Calculated properties

amorphous SiO2 with 4.1 OH per nm², tetraisopropoxohafnium adsorbed on a full inhibitor layer of acetic acid (bound by AcOH + OH* → C2H3O2* + H2O; 3.4 per nm²), 1.45 nm² cell by transition-state theory on rev-vdW-DF2//r²SCAN+rVV10 (remark: not checked against measurements; one patch of a glass that a learned potential made; the slab has a lower form; with estimated vibrations) => Arrhenius activation energy of molecular desorption (250 °C) 1.26 eV, log10 of the rate constant of molecular desorption in s⁻¹ (150 °C) 8.1, log10 of the rate constant of molecular desorption in s⁻¹ (250 °C) 11.0, log10 of the rate constant of molecular desorption in s⁻¹ (350 °C) 12.9
clean W(110), Mo(CO)6 adsorbed on a full inhibitor layer of trichloro(propyl)silane (bound by Si(nPr)Cl3 → SiC3H7* + 3 Cl*; 1.3 per nm²), A = 1.48 nm² per cell by transition-state theory on rev-vdW-DF2//r²SCAN+rVV10 (remark: not checked against measurements; the adsorbed molecule has taken so much charge that it has all but reacted; the inhibitors move aside, over an unknown barrier; with estimated vibrations) => Arrhenius activation energy of molecular desorption (250 °C) 2.96 eV, log10 of the rate constant of molecular desorption in s⁻¹ (150 °C) -15.7, log10 of the rate constant of molecular desorption in s⁻¹ (250 °C) -9.0, log10 of the rate constant of molecular desorption in s⁻¹ (350 °C) -4.4
non-crystalline Si3N4 with 4.3 surface NH2 and 4.3 surface NH per square nanometer, tetrakis(dimethylamido)hafnium adsorbed on a full inhibitor layer of CF3COOH (bound by CF3COOH + NH2* → C2O2F3* + NH3; 3.4 per nm²), A = 1.16 nm² per cell by transition-state theory on optB88-vdW//r²SCAN+rVV10 (remark: not checked against measurements; one patch of a glass that a learned potential made; the slab has a lower form; with estimated vibrations) => Arrhenius activation energy of molecular desorption (250 °C) 1.00 eV, log10 of the rate constant of molecular desorption in s⁻¹ (150 °C) 7.2, log10 of the rate constant of molecular desorption in s⁻¹ (250 °C) 9.5, log10 of the rate constant of molecular desorption in s⁻¹ (350 °C) 11.0
clean Ru(0001), tetrakis(dimethylamido)hafnium adsorbed on a full inhibitor layer of HCOOH (bound by HCOOH → CHO2* + ½ H2; 7.6 per nm²), A = 1.57 nm² per cell by transition-state theory on optB88-vdW//r²SCAN+rVV10 (remark: not checked against measurements; with estimated vibrations) => Arrhenius activation energy of molecular desorption (250 °C) 1.00 eV, log10 of the rate constant of molecular desorption in s⁻¹ (150 °C) 7.1, log10 of the rate constant of molecular desorption in s⁻¹ (250 °C) 9.5, log10 of the rate constant of molecular desorption in s⁻¹ (350 °C) 11.0
clean Mo(110), (diethylamino)trimethylsilane adsorbed, A = 1.12 nm² per cell by transition-state theory on r²SCAN+rVV10 => Arrhenius activation energy of molecular desorption (250 °C) 1.16 eV, log10 of the prefactor of molecular desorption in s⁻¹ (250 °C) 19.0, log10 of the rate constant of molecular desorption in s⁻¹ (150 °C) 5.2, log10 of the rate constant of molecular desorption in s⁻¹ (250 °C) 7.9, log10 of the rate constant of molecular desorption in s⁻¹ (350 °C) 9.6, log10 of the rate constant of molecular desorption in s⁻¹ (450 °C) 10.9
a-HfO2 with a surface OH coverage of 6.7 per nm², tetrakis(dimethylamido)zirconium adsorbed, A = 1.19 nm² per cell by transition-state theory on r²SCAN+rVV10 (remark: not checked against measurements; one patch of a glass that a learned potential made) => Arrhenius activation energy of molecular desorption (250 °C) 0.94 eV, log10 of the prefactor of molecular desorption in s⁻¹ (250 °C) 19.8, log10 of the rate constant of molecular desorption in s⁻¹ (150 °C) 8.6, log10 of the rate constant of molecular desorption in s⁻¹ (250 °C) 10.7, log10 of the rate constant of molecular desorption in s⁻¹ (350 °C) 12.2